Computed values

amorphous In-Ga-Zn oxide (In:Ga:Zn = 4:2:3), O atom (bonded to 1 In and 2 Ga; 3.28 Å from the defect) at an O vacancy (charge 0; the missing O was bonded to 2 In and 2 Ga; nearest metals Ga at 1.5 Å, Ga at 1.9 Å, In at 2.4 Å, In at 2.5 Å and Zn at 3.5 Å) by LAK on r2SCAN geometries (remark: such values missed their lab check; a learned potential made the glass; it may ionize in a larger cell) → C_Q(¹⁷O) 5.31 MHz
a-InGaZnO4 obtained at a quenching rate of 270 K ps⁻¹, O atom (bonded to 1 In, 1 Ga and 1 Zn; 2.75 Å from the defect) at an O vacancy (charge +2; the missing O was bonded to 2 In and 2 Zn; nearest metals Zn at 1.6 Å, Zn at 1.9 Å, In at 2.5 Å, In at 2.6 Å and Ga at 3.0 Å) by r2SCAN meta-GGA (remark: such values missed their lab check; a learned potential made the glass; includes a lasting rearrangement of the glass; the sign means little, as η is near 1) → C_Q(¹⁷O) -3.95 MHz, EFG asymmetry parameter η 0.95
a-InGaZnO (In:Ga:Zn = 2:2:1), O atom (bonded to 2 Ga and 1 Zn; 3.49 Å from the defect) at interstitial H (charge -1; as a hydroxyl; nearest metals Ga at 2.4 Å, Zn at 2.6 Å, Zn at 2.6 Å, In at 2.8 Å and Ga at 2.9 Å) by HSE06 on r2SCAN geometries (remark: such values missed their lab check; a learned potential made the glass; it may ionize in a larger cell; metals trap two of the electrons, and in HSE06 such forms are almost never as stable as charge +1) → C_Q(¹⁷O) -4.46 MHz
a-InGaZnO (In:Ga:Zn = 1:2:1), O atom (bonded to 1 In and 3 Zn; 2.46 Å from the defect) at an O vacancy holding two H (charge +2; as one H on metal and a hydroxyl; the missing O was bonded to 1 In, 2 Ga and 1 Zn; nearest metals Ga at 1.7 Å, Ga at 2.2 Å, In at 2.4 Å, Zn at 2.5 Å and Zn at 3.6 Å) by LAK on r2SCAN geometries (remark: such values missed their lab check; a learned potential made the glass) → C_Q(¹⁷O) 1.41 MHz
a-InGaZnO (In:Ga:Zn = 3:1:1), O atom (bonded to 3 In and 1 Ga; 3.73 Å from the defect) at an O vacancy holding one H (charge +1; as H on metal; the missing O was bonded to 3 In and 1 Ga; nearest metals Ga at 2.0 Å, In at 2.3 Å, In at 2.4 Å, In at 2.5 Å and In at 2.9 Å) by LAK on r2SCAN geometries (remark: such values missed their lab check; a learned potential made the glass) → C_Q(¹⁷O) 1.71 MHz